Crystal & Space group & System & Theory & Remark & Result \\
\hline
bare β-Si3N4(10-10) & - & C atom (in C6H17HfN3; bonded to 2 H and N, and to N of the surface) of reacted Hf(NMe2)4 (split into C6H17HfN3 (on N and Si), H (on N) and C2H6N (on Si)), coverage 0.76 per nm² & HSE06 ΔSCF on r²SCAN+rVV10 geometries & not checked against measurements; other products may be lower & C 1s binding-energy shift relative to gas-phase Hf(NMe2)4 (C bonded to 3 H and N), averaged over 8 atoms of this kind 1.49 eV \\
a-InGaO (In:Ga = 3:1) & - & In atom (neighbours O at 2.07, 2.12, 2.17, 2.28, 2.29 and 2.39 Å; nearest metal In at 3.20 Å), melt-quench model no. 8, without defects & r²SCAN ΔSCF & not checked against measurements; a learned potential made the glass & In 3d core-level binding energy shift relative to the In average in the defect-free film -0.20 eV \\
(101) surface of α-cristobalite SiO$_2$ with 4.9 Q³ silanols/nm² & - & band of the symmetric C-H stretch of CH2 bonded to two C (mixed with the C-H stretch of CH2 bonded to two C; one mode per cell) at the reacting site after the step O-H* + Ir(MeCp)(chd) → O-Ir(chd)* + MeCpH (chd = 1,3-cyclohexadiene), 1.6 nm² per periodic cell & PBEsol & the product may have lower forms & average length of the bonds undergoing the stretching vibration 1.107 angstrom \\
MoOF4 adsorbed on Mo(110) precovered with 10.7 NH per nm² & - & 1.12 nm² cell & rev-vdW-DF2 & - & Bader net charge Q$_{ads}$ -1.82 e; work function change upon adsorption, ΔΦ 1.56 eV; maximum harmonic vibrational wavenumber of the adsorbate 574 1/cm \\
RuAl & No. 221 & randomly distributed substitutional Zn on Ru sites, c = 6.1/100 per lattice site, or 12% relative to Ru sites only & PBEsol & - & density of states at the Fermi level 0.59 states/(eV atom) \\
*Co(CO)$_3$(NO) decomposition to *Co(CO)$_2$(NO) + *CO over the Si-terminated (111) facet of CoSi$_2$ already covered by 5.4 I adatoms per nm² & - & slab cell with a surface area of 1.12 nm² & harmonic transition-state theory on rev-vdW-DF2 & this method missed its lab check on clean surfaces' barriers; DFT didn't follow the whole path; may be too fast, as any rise to the separated fragments isn't counted & log10 of the forward rate constant in s⁻¹ at 200 °C 3.0; log10 of the forward rate constant in s⁻¹ at 300 °C 4.2; log10 of the forward rate constant in s⁻¹ at 400 °C 5.0; base-10 logarithm of the reaction probability per incident gas molecule at 300 °C, if not blocked by the layer -10.3 \\
InGaZnO$_4$ & No. 10 & $\mathrm{Rh_{Ga}}$ center, Ga and Zn ordered in rows, charge 0, spin 1, about Cs symmetry, nucleus: Ga with 5 O at 1.87 to 2.19 Å, 3.35 Å from the atom with the most spin, mean of 2 alike & r²SCAN on HSE06 geometries & the isotropic part lacks core polarization; in a test radical the isotropic part was over 25% off the all-electron value & ⁶⁹Ga isotropic hyperfine coupling 25.4 MHz; dipolar hyperfine coupling T(⁶⁹Ga) (A∥ = A$_{iso}$ + 2T) 1.78 MHz \\
m-HfO$_2$ & - & $\mathrm{Zr_{Hf}}$–$\mathrm{La_{Hf}}$ complex, charge -1, atom: Hf with 7 O at 2.04 to 2.25 Å, 3.4 Å from the defect & r²SCAN ΔSCF & such values missed their lab check, which had only other elements; the frozen core may make Hf's shifts 10 to 20% too large & Hf 4f binding energy shift with respect to the pristine bulk -0.35 eV; Hf 4f BE shift due to initial-state effects, relative to the perfect lattice -0.33 eV; final-state relaxation contribution to the Hf 4f BE shift from the perfect-lattice value -0.02 eV \\
decomposition of surface-bound CH$_3$CH$_2$I to surface-bound C$_2$H$_5$ and I on Ru(0001) with 5.9 coadsorbed Cl atoms per nm² & - & slab cell with a surface area of 1.02 nm² & optB88-vdW//rev-vdW-DF2 & the same calculation in rev-vdW-DF2 missed its lab check on clean surfaces' barriers; any barrier to entering the layer is left out & E$_a$,app (from the gas-phase reactant) -0.24 eV \\
corundum (Al$_2$O$_3$) & - & $\mathrm{Va_{Al}}$–$\mathrm{Hf_{Al}}$ complex, charge 0, spin 1, about C1 symmetry, nucleus: Al with 6 O at 1.83 to 1.96 Å, 1.88 Å from the atom with the most spin & r²SCAN on HSE06 geometries & - & e²qQ/h of ²⁷Al -1.71 MHz; ∫(ρ↑ − ρ↓) dV over the atom's Voronoi cell -0.005 electrons \\
Pt_2 cluster supported on a MoTe$_2$ monolayer & - & lowest-energy geometry found, no chemical reaction with the support & PBEsol & the same calculation in r2SCAN+rVV10 missed its lab check & binding energy per atom relative to isolated adatoms (positive = bound) 0.00 eV; reaction energy for cluster(N) → cluster(N−1) + isolated adatom, all adsorbed 0.00 eV; formation energy per metal atom (reference: bulk metal) 2.42 eV \\
amorphous In-Ga-Zn oxide (In:Ga:Zn = 1:2:1) & - & Zn atom (bonded to 4 O at 1.89 to 2.09 Å), defect-free, quenched sample 7 & HSE06 on r²SCAN geometries & such values missed their lab check; a learned potential made the glass & ⁶⁷Zn NMR quadrupolar coupling parameter C_Q -28.6 MHz \\
clean silver (111) surface & - & ordered monolayer of the amine C18H39N (R-NH2 → RNH2*, R = octadecyl) & optB88-vdW on rev-vdW-DF2 geometries & not checked against measurements; a small difference, which magnifies errors; at one density or more, not every molecule is bonded to the surface & energy change per molecule added on taking the packing density from 3.97 to 4.63 per nm² (negative if energy is released) -2.3 eV; energy change per molecule added on taking the packing density from 4.63 to 5.56 per nm² (negative if energy is released) -3.2 eV \\
the aqueous cleavage of the Si-O bond of Si(CH3)2(OH)-OH (a cluster model of a low-k organosilicate) by OH⁻ & - & 3 further explicit waters, etchant at 1 mol/L, associative path & ωB97M-V/SMD//B3LYP-D4 & this method missed its lab check & electronic energy of the reactant complex relative to the isolated reactants -64.8 kJ/mol; electronic energy of the Si–O bond-forming first transition state with respect to the separated reactants -8.4 kJ/mol; electronic energy of the adduct intermediate relative to the separated reactants -26.9 kJ/mol; electronic energy of the silicon–oxygen bond cleavage transition state (TS2) referenced to the infinitely separated reactants -10.2 kJ/mol; product complex (PC) electronic energy relative to infinitely separated reactants -60.7 kJ/mol \\
C & No. 227 & $\mathrm{S_{C}}$–$\mathrm{Al_{C}}$ complex, charge 0, spin 1/2, about Cs symmetry, nucleus: S with 3 C at 1.71 to 1.72 Å and 1 Al at 2.01 Å, part of the defect and with the most spin & r²SCAN on HSE06 geometries & the isotropic part lacks core polarization & isotropic ³³S hyperfine constant 249 MHz; anisotropic ³³S hyperfine parameter b (A∥ = a + 2b) 18.7 MHz \\
aqueous cleavage of the Si-Ge bond of SiH-Ge at a corner of a ten-atom cage cut from silicon and capped with H, as on a (111) face, with Si elsewhere (a cluster model of SiGe) by water & - & associative route in pure H₂O, 3 explicit waters in addition to the reactants & r²SCAN-D4/SMD//B3LYP-D4 & this method missed its lab check & reactant-complex free energy at 25 °C, referenced to the free reactants 18.9 kJ/mol; relative Gibbs free energy of TS1 (Si-O bond forming and 2 H transfers, 25 °C, separated reactants set to zero) 94.0 kJ/mol; Gibbs free energy at 25 °C of adduct intermediate Int1 referenced to the infinitely separated reactants 89.4 kJ/mol; G$_{rel}$ of intermediate 2 after bond scission and attachment of a new group to the center (25 °C, reference: separated reactants) 98.5 kJ/mol; free energy of the third transition state (2 hydrogen transfers) relative to the isolated reactants at 25 °C 94.8 kJ/mol; ΔG$_{PC}$ relative to isolated reactants (T = 25 °C) -1.9 kJ/mol \\
gas-phase reaction MoCl5 + cyclo[OSiH2OSiH2OSiH2OSiH2] → Mo(OSiH2OSiH2OSiH2OSiH2Cl)Cl4 & - & second reactant: a molecular model of a siloxane ring of four Si; surface modeled: silica & ωB97X-D3(BJ) & the new group bends back onto the metal, which a surface may not allow & r_Mo–Cl (broken bond, product geometry) 5.10 angstrom \\
all-amorphous ZrO$_2$-on-Al$_2$O$_3$ stack & - & Zr atom (bonded to 6 O at 2.07 to 2.61 Å; 2.2 Å from the defect's centre; 1.6 Å into the amorphous ZrO2 from the interface) at an O vacancy (charge +1; spin moment 1 μB; 1.8 Å into the amorphous ZrO2 from the interface) in a stack & PBEsol ΔSCF on HSE06 geometries & atoms' shifts narrowly missed their lab check; one small model of the interface; the mean of any spin-split line & Zr 3d CLS vs. mean BE inside defect-free a-ZrO$_2$ -0.59 eV \\
β-Ga2O3 (C2/m) with Pb on 8.33% of the Ga sites (3.2×10²¹ cm⁻³) & - & periodic array of neutral dopants, site beside 6 O, at the undoped r2SCAN lattice, site symmetry m, no spin-orbit coupling & r2SCAN & not checked against measurements; its carriers are neither clearly free nor bound & mag. moment/dopant 0.84 μ_B; local magnetic moment of Pb 0.29 μ_B; spin magnetic moment on the atoms coordinating Pb 0.51 μ_B \\
decomposition of surface-bound IrH(PF$_3$)$_4$ to surface-bound Ir(PF$_3$)$_4$ and H on Ir(111) with 5.6 coadsorbed NH per nm² & - & slab cell with a surface area of 1.61 nm² & harmonic transition-state theory on RPBE//rev-vdW-DF2 & the layer has a lower arrangement that the search missed; the search may have missed a lower arrangement of the layer; may be too fast, as any rise to the separated fragments isn't counted; the reactant is unbound in this method, so this means little & log10 of the forward rate constant in s⁻¹ at 200 °C 4.9; log10 of the forward rate constant in s⁻¹ at 300 °C 6.3; log10 of the forward rate constant in s⁻¹ at 400 °C 7.3 \\
t-ZrO$_2$ (101) slab in vacuum (P42/nmc, 6 cation layers) & - & indexed on a 3.6 × 3.6 × 5.2 Å cell, bare, doped with 1 N for O and 1 F for O per 45 Å² cell, dopants in the middle layers & PBEsol on r²SCAN+rVV10 geometries & not checked against measurements & N incorporation energy from HF and NH$_3$ with H$_2$O formed 1.725 eV per N; magnitude of the dopant-induced change in the vacuum potential step across the slab 0.17 eV \\
a-GaZnO (Ga:Zn = 5:1) & - & O atom (bonded to 2 Ga and 1 Zn; 2.56 Å from the defect) at an O vacancy with one H 2.2 Å away (charge -1; as H on metal; the missing O was bonded to 2 Ga and 1 Zn; the metals nearest to the vacant site are Ga at 1.6 Å, Ga at 1.7 Å, Zn at 2.4 Å, Ga at 3.0 Å and Ga at 3.1 Å) & r2SCAN & not checked against measurements; a learned potential made the glass; metals trap two of the electrons; without the cell's charged background, about 0.2 eV higher per unit of positive charge; with the core hole its sign may differ & initial-state O 1s core-level shift (CLS) from the mean O binding energy in the defect-free film -0.16 eV; initial-state O 1s core-level binding energy shift relative to the same atom in the defect-free structure -0.22 eV \\
cation–anion codoped Pca2₁ ZrO$_2$ (Sc on 3.12% of cation sites, H on 1.56% of anion sites) & - & 0 GPa, one Zr$_{31}$ScO$_{63}$H quasirandom supercell, spatially uniform +P to −P switching, tetragonal pathway & r2SCAN & not checked against measurements & energy barrier for polarization reversal 40.5 meV per formula unit; E$_{reversed}$ − E$_{initial}$ (dopants fixed in place) 3.1 meV per formula unit; spontaneous polarisation along c, taken as half the switched charge 50.5 μC cm⁻² \\
gas-phase oxidative addition of Si$_2$H$_6$ to IrH(PF$_3$)$_3$ to form IrH(SiH$_3$)$_2$(PF$_3$)$_3$ & - & - & PBE0-D3(BJ)//ωB97X-D3(BJ) & the same calculation in ωB97M-V missed its lab check on transition metals' reaction enthalpies & enthalpy change of the reaction at 298 K -195.9 kJ/mol \\